Calculated properties

Formula	Space group	Case	Functional	Result
Nb1 O8 Ti2 V1	P2/m, #10	biaxial ε∥ = +1.5%, (001) plane	PBEsol+DMFT	long-time d-shell moment in the paramagnet (maximum over sites) 1.920 μB; largest instantaneous d-shell magnetic moment 2.156 μB
Cr1 Fe5 Pd2	I4/mmm, #139	cell parameters taken from CrFe5Cu2	PBEsol+DMFT	long-time d-shell moment in the paramagnet (maximum over sites) 1.040 μB; largest instantaneous d-shell magnetic moment 2.058 μB; effective mass enhancement 2.213
Se8 Sn1 Ti2 V1	P3m1, #156	cell parameters taken from W2VSnSe8	PBEsol+DMFT	long-time d-shell moment in the paramagnet (maximum over sites) 0.928 μB; largest instantaneous d-shell magnetic moment 2.034 μB; effective mass enhancement 1.738
Fe1 Mn1 W1 Zn1	F-43m, #216	-	PBEsol+DMFT	long-time d-shell moment in the paramagnet (maximum over sites) 0.754 μB; largest instantaneous d-shell magnetic moment 2.025 μB; effective mass enhancement 1.617